Calculated properties

| Crystal | Symmetry | Case | Theory | Electron affinity [eV] |
|---|---|---|---|---|
| Cs2KI3(11-20) surface | No. 164 | 10.5 Å film | r²SCAN | 1.28 |